DFT results

W3MoGe3Si5 (space group Cm) (+0.8% uniaxial strain along [001]) was studied in SCAN, where its DOS within ~0.4 eV of EF equals 0.137 states/eV per atom.
Within DFT (LDA), CrGa4 (space group C2/m) (+2% biaxial strain in the (001) plane) is found to have a DOS within ~0.4 eV of EF of 0.563 states/eV per atom and a largest single-site spin moment (m_max) of 2.453 μB.
Within DFT-PBE, Hf3NbFe8 (space group P3m1) (spins ferromagnetic) is found to have a DOS within ~0.4 eV of EF of 0.963 states/eV per atom, a spin polarization near EF of -6.10 % and a largest single-site spin moment (m_max) of 1.936 μB.
Zr3Ti3C2N4 (space group Cm) (+2% uniaxial strain along [010]) was studied in r2SCAN+rVV10, where its DOS within ~0.4 eV of EF equals 0.336 states/eV per atom.
Within DFT (LDA), TiMo2ReTe8 (space group Pmm2) is found to have a DOS within ~0.4 eV of EF of 0.308 states/eV per atom.
Hf5CuSn3 (space group P6_3/mcm) (under an applied pressure of 8 GPa) was studied in DFT-PBEsol, where its DOS within ~0.4 eV of EF equals 0.663 states/eV per atom.
μ-Nb7Co6 (under biaxial strain of +4.5% in the (0001) plane, other dimensions fixed) was studied in RPBE, where its DOS within ~0.4 eV of EF equals 1.232 states/eV per atom.
Cr3O (space group P-31c) was studied in DFT-PBEsol, where its DOS within ~0.4 eV of EF equals 1.119 states/eV per atom.
Within DFT-r2SCAN, W2TiRuO8 (space group Pm) (under biaxial strain of +1.5% in the (001) plane, other dimensions fixed) is found to have a DOS within ~0.4 eV of EF of 0.386 states/eV per atom.
Within DFT-PBE, Be12Ta (space group I4/mmm) is found to have a DOS within ~0.4 eV of EF of 0.176 states/eV per atom.
CSi11 (space group P3m1) was studied in GFN1-xTB (tight binding), where its DOS within ~0.4 eV of EF equals 0.091 states/eV per atom.
Within rSCAN, HfZr3N4 (space group P-6m2) is found to have a DOS within ~0.4 eV of EF of 0.258 states/eV per atom.
Within DFT-PBEsol, AuAg9In2 (space group P4/mmm) (under biaxial strain of +1.2% in the (100) plane) (remark: doubtful) is found to have a DOS within ~0.4 eV of EF of 0.255 states/eV per atom and an E_strain of 2.048 meV/atom.
HfZrVN3 (space group P3m1) was studied in DFT-r2SCAN (remark: doubtful), where its DOS within ~0.4 eV of EF equals 0.549 states/eV per atom.
MnFeCo6Si8 (space group R3) was studied in DFT-PBEsol, where its DOS within ~0.4 eV of EF equals 0.631 states/eV per atom, its spin polarization near EF equals -20.61 % and its largest single-site spin moment (m_max) equals 0.458 μB.
Mo3ReS8 (space group Imm2) (+2.4% uniaxial strain along [100]) was studied in DFT (LDA) (remark: doubtful), where its DOS within ~0.4 eV of EF equals 0.257 states/eV per atom.
Au9HgSn2 (space group C2) (under biaxial strain of +3% in the (001) plane) was studied in r2SCAN+rVV10, where its DOS within ~0.4 eV of EF equals 0.285 states/eV per atom.
Within DFT-r2SCAN, CoNi4Si10 (space group R-3m) (-3% uniaxial strain along [0001]) is found to have a DOS within ~0.4 eV of EF of 0.213 states/eV per atom.
AlTa2C3 (space group Cmcm) was studied in r2SCAN+rVV10, where its DOS within ~0.4 eV of EF equals 0.177 states/eV per atom.
WMoTe4 (space group P2_1/m) (-3.6% strain along the [010] axis, no transverse cell relaxation) was studied in PBE+D3(BJ), where its DOS within ~0.4 eV of EF equals 0.357 states/eV per atom, its E_strain equals 13.99 meV/atom and its axial stress under uniaxial loading (tensile positive) equals -4.854 GPa.
Hf3Zr5N8 (space group P-6m2) (P-6m2 configuration, 38% heteroatomic pairs) was studied in DFT-r2SCAN, where its DOS within ~0.4 eV of EF equals 0.243 states/eV per atom.
Ta5MoC6 (space group Cmmm) was studied in RPBE, where its DOS within ~0.4 eV of EF equals 0.370 states/eV per atom.
Within DFT (LDA), WMoP2I2 (space group Pmc2_1) (under biaxial strain of -4.5% in the (010) plane) is found to have a DOS within ~0.4 eV of EF of 0.586 states/eV per atom.
Within DFT-PBE, SnVSe4 (space group Pc) is found to have a DOS within ~0.4 eV of EF of 0.444 states/eV per atom, a spin polarization near EF of 57.71 % and a largest single-site spin moment (m_max) of 1.231 μB.
Ge5Sn (space group P2/m) (-1.2% biaxial strain in the (001) plane) was studied in DFT-PBEsol, where its DOS within ~0.4 eV of EF equals 0.079 states/eV per atom, its E_strain equals 3.381 meV/atom and its ⟨σ∥⟩ (tension positive) equals -1.713 GPa.
Within DFT-PBEsol, Ni5Cu3In4 (space group P3m1) (+2% uniaxial strain along [0001], other dimensions held) is found to have a DOS within ~0.4 eV of EF of 0.560 states/eV per atom, an E_strain of 3.781 meV/atom and an axial stress under uniaxial loading (tensile positive) of 4.356 GPa.
Within DFT (LDA), Sb6C5Se5 (space group Cm) is found to have a DOS within ~0.4 eV of EF of 0.264 states/eV per atom.
PbMoCSn (space group P3m1) was studied in DFT (LDA), where its DOS within ~0.4 eV of EF equals 0.756 states/eV per atom.
δ-MoN (space group P6_3mc) (under biaxial strain of -1% in the (0001) plane) was studied in DFT (LDA), where its DOS within ~0.4 eV of EF equals 0.418 states/eV per atom.
Mn9InGa2 (space group P-62m) (under biaxial strain of -1% in the (0001) plane) was studied in DFT-PBEsol (remark: doubtful), where its DOS within ~0.4 eV of EF equals 1.074 states/eV per atom, its spin polarization near EF equals -12.98 %, its largest single-site spin moment (m_max) equals 0.955 μB, its E_strain equals 2.954 meV/atom and its ⟨σ∥⟩ (tension positive) equals -4.277 GPa.
Within DFT-PBEsol, Pd2TeSe (space group P-6m2) (same cell size and shape as Cu2TeSe) is found to have a DOS within ~0.4 eV of EF of 0.706 states/eV per atom.
Within DFT-PBEsol, MgCu2Te3 (space group P3m1) is found to have a DOS within ~0.4 eV of EF of 0.574 states/eV per atom.